Computed values

formula & symmetry & system & functional & remark & result \\
\hline
Zr2BN & Cmcm & interstitial P & DFT (r2SCAN) & with one B atom pushed out of its site & partial atomic volume of a single added P atom 17.6 Å3 \\
rhombohedral Mg$_{17}$YBa & R3m, No. 160 & - & DFT (LDA) & - & net magnetic moment μ 0.0 μB per atom \\